## CaAuP (space group P63/mmc), Sn substituting for P, 1 in 8
r2SCAN results
remark: doubtful
ΔE_sub: 1.2 eV

## CdHg5Te6 (space group P1), gold on the mercury site (Au_Hg) (site 3 of 5), on 1 of 10 sublattice sites
optB86b-vdW results
remark: doubtful: it includes the strain energy of another functional's geometry
ΔE_sub: 0.6 eV

## La6Rh4Pd (space group I-42m), zinc on the palladium site (Zn_Pd), on 1 of 4 sublattice sites
PBEsol results
ΔE_sub: 1.1 eV

## Sn5BiSe6 (space group C2/m), indium on the tin site (In_Sn) (site 3 of 3), on 1 of 20 sublattice sites
PET-OMat-S (machine-learned potential) results
ΔE_sub: -0.5 eV